Computed values

| compound | symmetry | functional | result |
|---|---|---|---|
| monoclinic Ag2 Se3 Si1 | P21/c | SevenNet-0 (machine-learned potential) | lowest Γ-point phonon frequency excluding acoustic modes (imaginary reported as negative) 22.37 cm⁻¹ |
| ScZrAl | I4mm | OFR2 | atomic volume 21 Å3/atom |
| triclinic Co1 Nb1 O6 V1 | P1 | r²SCAN | highest spin magnetic moment among all atomic sites 2.677 μ_B |
| cubic Cs2 Hg1 Se1 | Fm-3m | GGA-PBEsol | C44 12.78 GPa; isotropic Poisson ratio (VRH) 0.284; v_L (polycrystal) 2.143 km s⁻¹; polycrystalline transverse sound velocity 1.177 km s⁻¹; θ_D from elastic constants 116.4 K |